Q: What does PBEsol+D3 give for AsAuCu2S4 (space group P-42m)?
A: The density of states N(E) averaged over approximately E_F ± 0.2 eV is 0.472 states/eV per atom.

Task: estimate the DFT-PBEsol result for Co3Fe5NiPt (space group Amm2) ((001) plane strained biaxially by +1%).
Answer: density of states N(E) averaged over approximately E_F ± 0.2 eV 1.057 states/eV per atom, spin polarization near E_F -38.23 %, largest single-site spin moment (m_max) 2.669 μ_B, E_strain 0.975 meV per atom and average of the two in-plane principal stresses (tension taken as positive) 1.184 GPa

Q: What does DFT-PBE give for SnTi (space group P-3m1)?
A: The density of states N(E) averaged over approximately E_F ± 0.2 eV is 0.925 states/eV per atom, the mean magnitude of the group velocity on the Fermi surface is 2.626 10⁵ m/s, the spin polarization near E_F is -29.24 % and the largest single-site spin moment (m_max) is 0.867 μ_B.

Q: What does DFT-PBE give for Ba2S6VZr (space group P-3m1) ((11-20) plane strained biaxially by +1.5%)?
A: The density of states N(E) averaged over approximately E_F ± 0.2 eV is 0.412 states/eV per atom, the spin polarization near E_F is 63.50 %, the largest single-site spin moment (m_max) is 0.600 μ_B, the E_strain is 2.662 meV per atom and the average of the two in-plane principal stresses (tension taken as positive) is 1.145 GPa.

Q: What does DFT-PBEsol give for AlGa3N2P2 (space group P3m1) (biaxially strained by +2% in the (11-20) plane, cell otherwise fixed)?
A: The density of states N(E) averaged over approximately E_F ± 0.2 eV is 0.096 states/eV per atom, the E_strain is 9.710 meV per atom and the average of the two in-plane principal stresses (tension taken as positive) is 4.928 GPa.

Q: What does PBE+SOC give for N2TiZr (space group R-3m)?
A: The density of states N(E) averaged over approximately E_F ± 0.2 eV is 0.403 states/eV per atom.

Task: estimate the r2SCAN+rVV10 result for HfNbSe4 (space group P2/m).
Answer: density of states N(E) averaged over approximately E_F ± 0.2 eV 0.407 states/eV per atom

Q: What does LAK give for BiSb3SeTe5 (space group Imm2)?
A: The density of states N(E) averaged over approximately E_F ± 0.2 eV is 0.549 states/eV per atom.

Task: estimate the DFT-PBE result for a 2D sheet of HfMoS4Se4W2.
Answer: density of states N(E) averaged over approximately E_F ± 0.2 eV 0.407 states/eV per atom

Q: What does DFT (r2SCAN) give for N2NiPb2 (space group I4/mmm) (8 GPa)?
A: The density of states N(E) averaged over approximately E_F ± 0.2 eV is 0.813 states/eV per atom.

Q: What does r2SCAN+rVV10 give for 1T-S2V (space group P-3m1)?
A: The density of states N(E) averaged over approximately E_F ± 0.2 eV is 0.340 states/eV per atom, the mean magnitude of the group velocity on the Fermi surface is 1.803 10⁵ m/s, the spin polarization near E_F is 62.14 % and the largest single-site spin moment (m_max) is 1.043 μ_B.

Q: What does PBE+D3(BJ) give for CuInSn (space group I4/mmm) (with the lattice vectors of AgCuSn)?
A: The density of states N(E) averaged over approximately E_F ± 0.2 eV is 0.332 states/eV per atom.